## Ag1 Fe1 Pd6 (Fm-3m)
r2SCAN results
E_form: -0.06 eV per atom

## Mg5 O3 (R-3m)
r2SCAN results
formation energy with respect to competing phases: 130 meV/atom
N(E_F): 0.14 per eV per atom